First-principles data

formula, space group, system, functional, result
intermetallic Ca5Ga2Al, #69, "substitutional In impurity at the Ga site, 1 in every 8 substituted", DFT (r2SCAN), substitution energy 0.1 eV
intermetallic Hf2FeCo3Ni3, #1, -, DFT (r2SCAN), mean distance from Ni to its 8 nearest neighbours 2.512 Å
intermetallic Nb2Ru, #139, "neutral N interstitial, calculated in a cell of 27 atoms", SOGGA, density of states within about 0.4 eV of the Fermi level 0.837 states/eV per atom
Bi2PbSnO6, R3, -, MACE-MPA-0 (machine-learned potential), highest zone-centre vibration of the computed cell 502.9 cm⁻¹